{"formula": "C-type yttrium oxide", "case": "F–Ca defect pair (FO–CaY), minimum-energy configuration at every charge state", "xc": "DD-r²SCAN", "remark": "not checked against measurements", "trap level E_t − E_v (+1/0) [eV]": 1.08, "∂(ε(+1/0) − E_VBM)/∂P [meV/GPa]": -10, "pressure derivative of the (+1/0) level depth below the conduction-band minimum [meV/GPa]": 40}